Calculated properties

ZB GaAs, S–vacancy complex (S$_{\mathrm{As}}$–V$_{\mathrm{Ga}}$), charge -1, spin 1/2, about Cs symmetry, nucleus: As with 4 Ga at 2.45 to 2.47 Å, 4.17 Å from the atom with the most spin, mean of 2 alike | PBEsol on HSE06 geometries (remark: rough, as it's sensitive to the k-mesh) | arsenic-75 quadrupolar coupling constant C$_Q$ 10.3 MHz